{"formula": "BaNi₄Au₈", "sg": "I4/mmm", "xc": "HSE12", "density of states N(E) averaged over approximately E_F ± 0.4 eV [states/eV per atom]": 0.306}
{"formula": "Cu₂MnZrS₄", "sg": "Fmm2", "case": "Fe-for-Mn substitution, 1 in 4", "xc": "DD-r²SCANH", "remark": "doubtful: the k-mesh, or the interpolation on it, may be too coarse", "calculated largest gap near E_F [eV]": 1.523, "calculated energy separation between the highest filled and lowest empty states [eV]": 1.523}
{"formula": "CsNa2H2F", "sg": "Immm", "case": "(010) surface, 4.6 Å film", "xc": "HISS+SOC", "ionisation energy [eV]": 5.14}
{"formula": "TiPd₄Al₃", "sg": "R3̄m", "case": "Sn-for-Al substitution (site 1 of 2), 1 in 12", "xc": "HSE", "density of states N(E) averaged over approximately E_F ± 0.4 eV [states/eV per atom]": 0.362}
{"formula": "Cs₃As", "sg": "P6₃cm", "case": "neutral As vacancy, 24-atom cell, Cs-rich", "xc": "GGA-PBEsol", "formation enthalpy [eV]": 0.88}
{"formula": "BaSnBi2", "sg": "Cmcm", "xc": "vdW-DF3-opt2", "remark": "doubtful", "density of states N(E) averaged over approximately E_F ± 0.2 eV [states/eV per atom]": 0.426}
{"formula": "In₄P₂AsSb", "sg": "P3m1", "case": "(112̄0) surface plane, 10.7 Å film", "xc": "PET-OMat-S+D3(BJ) (machine-learned potential)", "surface energy per unit area [J m⁻²]": 0.56}
{"formula": "Tl₂HfCl₄I₂", "sg": "C2/m", "xc": "GGA-PBEsol", "electron effective mass m* [mₑ]": 1.43}
{"formula": "Rh₂Pd₇", "sg": "P3̄1m", "case": "neutral Rh vacancy, 27-atom cell", "xc": "r²SCAN", "mean radial displacement of the defect's first coordination shell (positive outward) [Å]": -0.037, "maximum host-atom displacement Δr_max [Å]": 0.087}
{"formula": "Ag2TlAsS4", "sg": "I222", "case": "(010) surface, 13.6 Å film", "xc": "WC", "remark": "doubtful: the cells may differ in a second way, such as a distortion that only some of them made, so their differences needn't come from the stated change", "ionisation energy [eV]": 5.12}
{"formula": "Ca₃Ga₂Ge₄", "sg": "C2/m", "case": "In-for-Ge substitution (next to 1 Ga and 2 Ge), 1 in 12", "xc": "r²SCAN", "lattice constant a [Å]": 11.95, "unit cell dimension b [Å]": 4.102, "lattice parameter c [Å]": 8.792, "doped-site bond distance d_avg, averaged over the 3 nearest neighbours [Å]": 2.680, "relative change in volume per atom [%]": 1.669}
{"formula": "TaFe", "sg": "Pm-3m", "xc": "DFT-LDA", "magnetic moment per atom [μB/atom]": 0.41}